intermetallic NbGa (space group Cmcm), -0.5% biaxial strain in the (010) plane by r2SCAN (remark: without LO-TO splitting) → top zone-centre optical mode 304 cm⁻¹
intermetallic Ti<sub>2</sub>Co<sub>3</sub>Al (space group R-3m), on the lattice of Sc2Co3Al by HSE06 (remark: doubtful: it relaxed to a cell whose proportions differ from the given one's by over 8%; without LO-TO splitting) → top zone-centre optical mode 463 cm⁻¹
Mg<sub>2</sub>PH (space group R-3m) by PET-OMat-S (machine-learned potential) (remark: doubtful: it relaxed to a cell whose proportions differ from the given one's by over 8%; without LO-TO splitting) → top zone-centre optical mode 734 cm⁻¹
sodium rhodium telluride (NaRhTe<sub>2</sub>) (space group R-3m) by PET-MAD-S 1.6 (machine-learned potential) (remark: without LO-TO splitting) → top zone-centre optical mode 207 cm⁻¹
Ba<sub>2</sub>GeSe<sub>4</sub> (space group Ama2), -2.4% biaxial strain in the (001) plane by r2SCAN (remark: without LO-TO splitting) → top zone-centre optical mode 280 cm⁻¹
MAX-phase Zr<sub>2</sub>GaC by PET-OMat-S (machine-learned potential) (remark: without LO-TO splitting) → top zone-centre optical mode 556 cm⁻¹
ordered Sc<sub>0.5</sub>In<sub>0.25</sub>Al<sub>0.25</sub>N (space group P3m1) by PET-OMAD-S (machine-learned potential) (remark: without LO-TO splitting) → top zone-centre optical mode 715 cm⁻¹
Ga<sub>2</sub>AlSbAs<sub>2</sub> (space group Cm) by r2SCAN (remark: without LO-TO splitting) → top zone-centre optical mode 354 cm⁻¹
ordered Mo<sub>0.25</sub>W<sub>0.75</sub>O<sub>3</sub> (space group Pm), +1.6% biaxial strain in the (001) plane by PBEsol (remark: without LO-TO splitting) → top zone-centre optical mode 1006 cm⁻¹
intermetallic NbPtCu<sub>4</sub> (space group F-43m), +0.8% biaxial strain in the (110) plane by MACE-MPA-0 (machine-learned potential) (remark: without LO-TO splitting) → top zone-centre optical mode 314 cm⁻¹
Hf2PtPd (space group P4/mmm) by PET-MAD-S 1.6 (machine-learned potential) (remark: doubtful: it relaxed to a cell whose proportions differ from the given one's by over 8%; without LO-TO splitting) → top zone-centre optical mode 152 cm⁻¹
intermetallic CoNi<sub>3</sub> (space group R-3m), +0.8% biaxial strain in the (0001) plane by PBEsol (remark: without LO-TO splitting) → top zone-centre optical mode 309 cm⁻¹
K2CdGeSe4 (space group I-42m) by PBEsol (remark: without LO-TO splitting) → top zone-centre optical mode 268 cm⁻¹
Cu<sub>3</sub>Si (tricopper silicide) (space group Pm-3m), on the lattice of Cu3Ge by HSE06 (remark: without LO-TO splitting) → top zone-centre optical mode 227 cm⁻¹
Ag3VTe4 (space group P-43m), -2% biaxial strain in the (110) plane by HISS (remark: without LO-TO splitting) → top zone-centre optical mode 280 cm⁻¹
YTa<sub>2</sub>Si<sub>2</sub>C (space group P4/mmm) by PBEsol (remark: without LO-TO splitting) → top zone-centre optical mode 681 cm⁻¹